DFT results

At the r²SCAN level, Mg2ZrNi9 (space group R-3m) shows a Zr local moment of -0.09 μ_B.